Simulation summary

PBEsol (partly with r²SCAN force constants) + T-matrix and Boltzmann transport run on GaInZnO4 [R3m, no. 160], substitutional Sc on the Zn site, ordered host, 1×10²⁰ defects per cm³ in charge state +1, excluding free-carrier scattering (remark: the same calculation in r2SCAN missed its lab check on dopants that give free carriers; the defect's scattering is probably a little low; the real, disordered material conducts heat much less well) finished: average rate of phonon scattering by defects at 0.5 THz from bond-stiffness changes alone = 0.0035 ns⁻¹, average rate of phonon scattering by defects at 1 THz from bond-stiffness changes alone = 0.052 ns⁻¹, average rate of phonon scattering by defects at 1.5 THz from bond-stiffness changes alone = 0.31 ns⁻¹, average rate of phonon scattering by defects at 2 THz from bond-stiffness changes alone = 1.1 ns⁻¹